DFT results

Within DFT-PBEsol, a Ga-on-Zn substitution in CdZnTi2O6 in R3 (site fraction 1/4) (remark: doubtful) is found to have a net spin moment of the cell of 0.996 μB. Within WC, a Se-on-Br substitution in CsK3Br4 in Im-3m (6.25% Se-doped) is found to have a net spin moment of the cell of 1 μB and a largest spin moment on one atom of 0.904 μB. Within revPBE, a Pt-on-Li substitution (site 2 of 3) in monoclinic Li2MnO3 (site fraction 1/12) is found to have a net spin moment of the cell of 0.995 μB and a largest spin moment on one atom of 3.070 μB. Within DFT-PBE, a vanadium-on-Cr substitution in a sheet of CrMn2O6 (site fraction 1/4) is found to have a net spin moment of the cell of 31 μB and a largest spin moment on one atom of 2.832 μB. Within r2SCAN+D3(BJ)-ATM, an As-on-O substitution (site 1 of 2) in GeHfO4 in P6_3mc (site fraction 1/24) is found to have a net spin moment of the cell of 1 μB and a largest spin moment on one atom of 0.335 μB. A neutral Ge vacancy (site 2 of 5) in Ge5Si7 in R3 (cell size N_atoms = 24) was studied in DFT-PBEsol (remark: doubtful: the moment doesn't fit the electron count, so bands are partly filled on this k-mesh), where its net spin moment of the cell equals 0.680 μB and its largest spin moment on one atom equals 0.071 μB. S substituting for Cl in HCdOCl in P63mc (1 in 8) was studied in DFT-PBEsol, where its net spin moment of the cell equals 0.998 μB and its largest spin moment on one atom equals 0.717 μB. An In-on-Si substitution in Ni2SiO4 (nickel orthosilicate) in Fd-3m (site fraction 1/4) was studied in DFT (LDA) (remark: doubtful: the moment doesn't fit the electron count, so bands are partly filled on this k-mesh), where its net spin moment of the cell equals 15.12 μB and its largest spin moment on one atom equals 1.515 μB. Within DFT (LDA), a S-on-N substitution (site 5 of 6) in AlBN2 in Cm (site fraction 1/18) (remark: doubtful) is found to have a net spin moment of the cell of 0.003 μB and a largest spin moment on one atom of 0.000 μB. A N-on-O substitution in body-centered tetragonal zinc oxide (site fraction 1/16) was studied in DFT-PBEsol, where its net spin moment of the cell equals 0.927 μB and its largest spin moment on one atom equals 0.286 μB. Within PBE+D3, a B-on-C substitution (site 4 of 4) in Si2C3 in I-4m2 (16.7% B-doped) (remark: doubtful) is found to have a net spin moment of the cell of 0.077 μB and a largest spin moment on one atom of 0.028 μB. Within rVV10, a substitutional B impurity (site 1 of 2) in 2H graphite (carbon) (1-in-48 doping, with +3% equibiaxial strain parallel to (0001)) (remark: doubtful) is found to have a net spin moment of the cell of 0.241 μB and a largest spin moment on one atom of 0.009 μB. Within DFT (r2SCAN), a neutral S vacancy in galena (PbS) in Fm-3m (32-atom cell) is found to have a net spin moment of the cell of 0.000 μB and a largest spin moment on one atom of 0.000 μB. Within DFT-PBE, a neutral In vacancy in delafossite CuInO2 in R-3m (28-atom cell) is found to have a net spin moment of the cell of 3 μB and a largest spin moment on one atom of 0.245 μB. A neutral O vacancy in CdSiMoO6 in P312 (cell size N_atoms = 27) was studied in DFT-PBE, where its net spin moment of the cell equals 2.001 μB and its largest spin moment on one atom equals 0.740 μB. A N-on-O substitution (next to 2 Ti) in HfTiO4 (hafnium titanate) in Pmc2_1 (12.5% N-doped) was studied in PBE0, where its net spin moment of the cell equals 1 μB and its largest spin moment on one atom equals 0.611 μB. Within DFT (LDA), a neutral K vacancy (9-fold site) in K4CdP2 in R-3m (cell size N_atoms = 28) is found to have a net spin moment of the cell of 0.982 μB and a largest spin moment on one atom of 0.066 μB. Within DFT-PBEsol, an As-on-Se substitution (site 2 of 2) in NaPt2Se3 in P6_3mc (site fraction 1/12) (remark: doubtful) is found to have a net spin moment of the cell of 0.332 μB and a largest spin moment on one atom of 0.051 μB. Within DFT-PBE, a neutral Cs vacancy in Cs2ReCl6 (cesium hexachlororhenate) in Fm-3m (cell size N_atoms = 36) is found to have a net spin moment of the cell of 11 μB and a largest spin moment on one atom of 2.131 μB. An Ag-on-Ca substitution (site 1 of 3) in CaZnO2 in P3m1 (site fraction 1/12) was studied in DFT (r2SCAN), where its net spin moment of the cell equals 1 μB and its largest spin moment on one atom equals 0.297 μB. A P-on-O substitution (next to 5 Ca and 1 Cd) in Ca3CdO4 in Cmmm (site fraction 1/16) was studied in DFT-PBE, where its net spin moment of the cell equals 1 μB and its largest spin moment on one atom equals 0.731 μB. Within DFT (r2SCAN), a Ba-on-K substitution in perovskite potassium nickel trifluoride in Pm-3m (25% Ba-doped) (remark: doubtful: the cells may be in different spin or electronic states, so their differences needn't come from the stated change) is found to have a net spin moment of the cell of 7 μB. A Nb-on-W substitution (next to 6 Se) in WMoSSe3 in P3m1 (16.7% Nb-doped) was studied in PBE+D3(BJ) (remark: doubtful), where its net spin moment of the cell equals 0.178 μB and its largest spin moment on one atom equals 0.030 μB. Within DFT-PBE, Pt substituting for Na (site 2 of 2) in Na2Cd3S4 in P-43m (1 in 8) is found to have a net spin moment of the cell of 1.005 μB and a largest spin moment on one atom of 0.511 μB.